low quartz (SiO2), aluminum–arsenic complex (Al_{Si}–As_{Si}), net spin 1 μB at charge -1 and 0 μB at charge -2; r²SCAN (remark: one charge is never the lowest (negative U); the pair isn't bound at some charges; such energies were too low in their lab check); classical (Franck-Condon) emission energy for radiative electron capture at charge -1: 0.31 eV; vertical defect-to-conduction-band transition energy, initial charge -2: 3.59 eV; vertical transition energy for radiative hole capture, initial charge state -2: 3.02 eV; vertical photoionization energy for hole emission from charge state -1: 6.30 eV